DFT results

(001)-oriented PbCdOCl₂ surface (#14), 8.9 Å slab by DFT (PBEsol) → calculated direct gap E_g,dir 2.256 eV
(101)-oriented Rb₂TeCl₂Br₄ surface (#87), 6.1 Å slab by HSEsol+SOC → calculated direct gap E_g,dir 3.065 eV
(001)-oriented K₂CdGeSe₄ surface (#121), 16.9 Å slab by DFT (PBEsol) (remark: doubtful: the gap is so narrow that the bands may be crossed or inverted) → calculated direct gap E_g,dir 0.027 eV
Al2SbBi, (110) film, about 9 Å thick, with P for the outermost Bi by HISS → calculated direct gap E_g,dir 1.681 eV